Within GGA-PBEsol, TaCo2 (Fd-3m) (-1% biaxial strain in the (111) plane) is found to have a net magnetization of 0.20 μB per atom.
Within GGA-PBEsol, spinel cadmium chromium sulfide (Fd3̄m) (spins ferromagnetic) is found to have a net magnetization of 0.86 μB per atom. Experimentally, CdCr2S4 (spinel, Fd-3m) has a saturation moment per atom of 0.86 μB.
Within PBE+U, 6H-Ba₃Cr₂WO₉ (P6₃/mmc) is found to have a net magnetization of 0.00 μB per atom.
Within GGA-PBE, CoCuAl (F-43m) is found to have a net magnetization of 0.21 μB per atom.
MnVSb₂ (P3̄m1) was studied in GGA-PBEsol, where its net magnetization equals 1.12 μB per atom.
Within r²SCAN, RbFeCl₃ (P6₃/mmc) (+2% biaxial strain in the (0001) plane) is found to have a net magnetization of 0.80 μB per atom.
Ag₂NiGeO₄ (Pmm2) (+2% biaxial strain in the (001) plane) was studied in GGA-PBEsol, where its net magnetization equals 0.08 μB per atom.
Within RPBE, MoCo₂Ni (Pmm2) is found to have a net magnetization of 0.57 μB per atom.
CaGd₂O₄ (Fd3̄m) was studied in PBE+U, where its net magnetization equals 2.00 μB per atom.
Within GGA-PBE, CaNiIn₄ (Cmcm) is found to have a net magnetization of 0.00 μB per atom.
MoVTe₄ (P6̄m2) was studied in GGA-PBE, where its net magnetization equals 0.15 μB per atom.
Within GGA-PBEsol, La₂MnSnO₆ (C2/m) (+1% uniaxial strain along [100]) is found to have a net magnetization of 0.50 μB per atom.